Simulation summary

TiPd₅ in #65 was studied in DFT (r2SCAN), where its DOS within ~0.2 eV of EF equals 0.498 states/eV per atom.
Cd₂MnSe₃ in #186 was studied in DFT (r2SCAN) (remark: not the ground state), where its net spin moment equals 0.83 μB per atom.
Hf3N2 in R3m was studied in DFT (r2SCAN), where its E_form equals -1.50 eV per atom.
Within DFT (PBEsol), Ca2HfZrSb4 in P2/m is found to have a cell volume per atom of 27.0 A^3/atom.
VW in #221 was studied in DFT (r2SCAN), where its DOS within ~0.2 eV of EF equals 0.819 states/eV per atom, its average Fermi velocity equals 5.782 10⁵ m/s, its Drude ħω_p (rms average over x, y and z) equals 7.819 eV and its direction-averaged ρλ equals 5.675 10⁻¹⁶ Ω m².
Within DFT (PBEsol), TaW₂CN₂ in #8 is found to have a vL (polycrystal) of 6.798 km/s, an aggregate shear-wave velocity VS of 4.003 km/s and a ΘD (elastic) of 606.8 K.
Within hybrid DFT (HSE06), ZrNbSiC in #187 (remark: without LO-TO splitting) is found to have a highest Γ-point phonon frequency of 608 1/cm.
Within PET-OMat-S (machine-learned potential), gamma TiAl is found to have a cell volume per atom of 16.2 A^3/atom.
Within PET-OMat-S (machine-learned potential), WRu₂Ni in #123 (remark: without LO-TO splitting) is found to have a highest Γ-point phonon frequency of 229 1/cm.
MgCdTe₂ in #160 (-1% uniaxial deformation along [0001]) was studied in BEEF-vdW, where its calculated energy band gap equals 1.25 eV.
Within DFT (r2SCAN), GeSi₂ in #141 ((001)-plane biaxial strain: +2.4%) is found to have an E_strain of 12.18 meV per atom and a direction-averaged in-plane stress σip (positive for tension) of 3.866 GPa.
Sb₂Al₃P₅ in #119 (at 3 gigapascals) was studied in hybrid DFT (HSE06), where its cell volume per atom equals 22.4 A^3/atom.
Within DFT (PBEsol), Ga₂NP in #156 (+2.4% biaxial (10-10) strain at constant perpendicular cell length) (remark: doubtful) is found to have an intrinsic resistivity at 300 K of 42.4 μΩ-cm.
GeSi₅ in #12 (lattice fixed to that of SnSi₅) was studied in MACE-MPA-0 (machine-learned potential), where its wavenumber of the lowest-lying optical phonon at the Brillouin zone centre (negative if imaginary) equals 97.27 1/cm.
Th₂As₂Se in #164 was studied in DFT (r2SCAN), where its Hill-averaged shear modulus GH equals 19.43 GPa, its E_VRH equals 53.84 GPa, its C11 equals 109.5 GPa, its C12 equals 71.77 GPa and its C13 equals 72.19 GPa.
Within HISS, FeRh₃Al₂ in #123 is found to have a net spin moment of 0.80 μB per atom.
Within DFT (r2SCAN), SrMgNI in #186 is found to have an E_form of -1.06 eV per atom.
Within DFT (PBEsol), Ba2RuInO6 in Fm-3m (remark: not the ground state) is found to have a net spin moment of 0.30 μB per atom.
Within DFT (LDA), Te2Se in P63mc (at 6 GPa) (remark: without LO-TO splitting) is found to have a highest Γ-point phonon frequency of 217 1/cm.
Within r2SCAN+SOC, TaNbV2N4 in Pmm2 is found to have a DOS within ~0.2 eV of EF of 0.083 states/eV per atom.
MoTa2W3 in Cmm2 was studied in EAM (force field), where its compression modulus equals 259 GPa.
CTiV in #156 (superlattice with a 1 + 1 repeat) was studied in DFT (LDA), where its DOS within ~0.4 eV of EF equals 0.872 states/eV per atom.
CaGaAlTe4 in P4/nbm was studied in DFT (r2SCAN), where its harmonic average of the effective mass of holes over crystal directions equals 0.503 m_0.
Ga₄SiO₈ in #12 (+4.5% biaxial (001) strain at constant perpendicular cell length) was studied in r2SCAN+D4, where its calculated energy band gap equals 2.58 eV.
Within hybrid DFT (HSE06), Ru₂CuAl₃ in #65 is found to have a cell volume per atom of 13.1 A^3/atom.
Within mTASK, Cs₂Li₂SSe in #99 is found to have a harmonic average of the effective mass of holes over crystal directions of 1.371 m_0.
Cs3Rb3Cl2Br4 in C2 was studied in DFT (r2SCAN), where its maximum phonon frequency at Γ (simulation cell) equals 117.2 1/cm and its mixing energy relative to Cs₃ClBr₂ and Rb₃ClBr₂ in the Immm structure equals 4.740 meV per atom.
Mg₂Ga₂S₂Se₃ in #164 was studied in r2SCAN+D3(BJ) (remark: without LO-TO splitting), where its highest Γ-point phonon frequency equals 457 1/cm.
LuTiNO2 in I212121 was studied in hybrid DFT (HSE06), where its calculated energy band gap equals 2.48 eV.
GaAl₆BN₈ in #115 was studied in M06-HF, where its calculated minimum direct band gap equals 9.970 eV.
MgZnSn₂Se₃Te in #8 was studied in hybrid DFT (HSE06), where its average electron effective mass equals 0.21 m_0.
Sr₂IrPdN₂ in #47 was studied in DFT (LDA), where its DOS within ~0.2 eV of EF equals 0.350 states/eV per atom.